DFT results

According to hybrid DFT (HSE06), C on Si's site near the interface of nitrided SiO2 on the polar faces of 4H-SiC (5.8 Å into the 4H-SiC from interface 1, the Si face, (0001), of 4H-SiC against nitrided SiO2, at a site bonded to 4 C) (remark: one site in one model; one charge is only metastable; this method missed its lab check) has an optical charge-transition level from charge -2 to -1, relative to the 4H-SiC VBM of 2.47 eV, a relaxation energy after the vertical transition from charge -2 to -1 of 0.86 eV and a ΔQ (-1/-2) of 1.5 amu^½ Å.